Simulation summary

Q: What does r²SCAN+rVV10 give for Si(100)-p(2×2) + 10.2 I/nm², adsorbed on the bare buckled-dimer surface (1.18 nm² cell) (remark: a rebuilt layer, which a real surface needn't reach)?
A: The Bader charge state (average net charge) of newly added I attached to 1 Si is -0.50 e and the mean length of the I-Si bonds formed by added I with Si coordination number 1 is 2.467 Å.

Q: What does r²SCAN+rVV10 give for a rearranged form of bare β-Si3N4(0001), after adsorbing 4.0 H per nm² (1.50 nm² cell)?
A: The Bader charge state (average net charge) of newly added H attached to 1 N is 0.40 e and the mean length of the H-N bonds formed by added H with N coordination number 1 is 1.014 Å.

Q: What does r²SCAN+rVV10 give for fluorinated MgO(111), 13.1/nm² bridging F, 2.2/nm² adsorbed HF (0.92 nm² cell)?
A: The Bader charge state (average net charge) of newly added H attached to 1 F is 0.75 e and the mean length of the H-F bonds formed by added H with F coordination number 1 is 0.937 Å.

Q: What does r²SCAN+rVV10 give for H-terminated Ge(100)-(2×1), one H per dimer atom, with 1.6 HF per nm² adsorbed (1.28 nm² cell) (remark: a rebuilt layer, which a real surface needn't reach)?
A: The Bader charge state (average net charge) of newly added F attached to 1 Ge is -0.74 e and the mean length of the F-Ge bonds formed by added F with Ge coordination number 1 is 1.753 Å.